Computed values

At the r2SCAN ΔSCF level, a Ti atom (bonded to 3 N at 2.07 to 2.13 Å and 2 O at 2.13 to 2.20 Å; 2.1 Å from the defect's centre; in the electrode's outer plane that the polarization points towards) at an O vacancy (1.5 Å outside the electrode's outer plane that the polarization points towards) in a stack of orthorhombic Hf0.5Zr0.5O2 between TiN(111) electrodes with 5.6 more O per nm² (remark: atoms' shifts narrowly missed their lab check; one small model of the interface; the oxide has a head-to-head domain wall; includes a wider rearrangement of the stack; atoms move off their sites) shows a Ti 2p3/2 CEBE (zero at EF, scale calibrated to one measured line) of 454.60 eV and a shift in the titanium 2p binding energy from its average in the interior of the electrode in the structure without the defect of -0.56 eV. At the r2SCAN ΔSCF on r2SCAN+rVV10 geometries level, a surface Ti atom (bonded to 6 O; 1.4 Å below the adsorbate-free surface's top heavy atom) beside intact adsorbed HfCl4 on hydroxylated anatase TiO2 (001) facet with 4.7 singly coordinated OH groups per nm² (coverage 0.78 per nm²) (remark: its lab check passed, but had no case like this; the real surface's full reconstruction is left out; its calibration, in a metal, may not carry over; less sure for a transition metal in a compound) shows a Ti 2p3/2 core ionization energy (relative to the vacuum level of the surface with no adsorbate, calibrated using one experimental peak) of 463.10 eV.